First-principles data

Compound	Case	Method	Remark	⁶⁷Zn C_Q [MHz]
amorphous oxide of Ga and Zn in the atomic ratio 1:5	Zn atom (bonded to 4 O at 1.96 to 2.05 Å), pristine, quenched model 5	HSE06 on r2SCAN geometries	such values missed their lab check; a learned potential made the glass	19.5